DFT results

With DFT-HSE06, we obtain for ULi2O4 (I4/mmm) a computed minimum direct band gap of 4.356 eV.
Calculations on MoC (Cmcm) (at 12 GPa) with DFT (LDA) yield an average DOS within approximately ±0.2 eV of the Fermi level of 0.449 states/eV per atom and an average v_F of 6.186 10⁵ m/s.